{"formula": "BHBr2* on Mo(111)", "xc": "detailed balance with unit sticking on RPBE//rev-vdW-DF2", "remark": "the same calculation in rev-vdW-DF2 missed its lab check on binding energies", "log10 of the desorption rate constant in s⁻¹ at 200 °C": -3.8, "log10 of the desorption rate constant in s⁻¹ at 300 °C": -0.3, "log10 of the desorption rate constant in s⁻¹ at 400 °C": 2.2}